a single Ni atom adsorbed on the Cl-passivated Si(100)-2×1 surface with one Cl per dimer atom was studied in r²SCAN+rVV10, where its nearest Si neighbor distance in the transition-state geometry of the most favorable hop equals 2.16 angstrom, its height above the topmost atom of the clean surface at the saddle point of the lowest-barrier hop equals -1.08 angstrom, its net Bader charge at the saddle point of the lowest-energy hopping path equals -0.02 e and its magnitude of the adatom's Hirshfeld spin moment at the transition state of the lowest-barrier hop equals 0.00 Bohr magnetons.
Within r²SCAN+rVV10, a single Si adatom on bare CoSi2(111), ending in a Si-Co-Si trilayer is found to have a nearest Si neighbor distance at the minimum-energy binding site of 2.41 angstrom, a height above the topmost atom of the clean surface at the most stable adsorption site of 0.76 angstrom, a Bader charge q in the most favorable site of 0.17 e and an absolute Hirshfeld spin moment of the adatom at its most stable site of 0.00 Bohr magnetons.